Computed values

According to rMS-RPBEl, CuGa2Te4 (I-42m) (initial structure: I-42m) has a density of states within about 0.2 eV of the Fermi level of 0.500 states/eV per atom and an energy relative to the Fmm2 structure of -0.98 meV/atom. According to DFT-HSE06, BeHg3Te4 (I-42m) has an energy of formation of -0.31 eV per atom. According to HSE06+D3, F (Cmce) (at 2 GPa) has a longest distance from F to its first shell of neighbours of 1.388 Å and a change in volume of -16.22 %. Experimentally, unstrained Mn4N (Pm-3m) has an ordered moment of 3.8 μB (for Mn, 1a site). At the MS1 level, Mn4N (Pm-3m) (-1.5% biaxial strain in the (110) plane) (remark: doubtful) shows a density of states within about 0.2 eV of the Fermi level of 0.366 states/eV per atom, a spin polarisation near the Fermi level of 44.17 % and a largest spin moment on one atom of 3.528 μB. According to LDA+SOC, FeB2 (P6/mmm) has a net moment of 0.18 μB per atom. According to DFT-HSE06, ScPt6Cd (P4/mmm) (on the lattice of ScPt6Zn) has a bulk modulus of 263 GPa. According to Stillinger-Weber (force field), CdZn2HgS4 (I-4) has a lowest optical phonon at the zone centre (negative if imaginary) of 102.9 cm⁻¹. According to DFT (LDA), LaPd4Si (Cmmm) has a calculated band gap of 0.00 eV.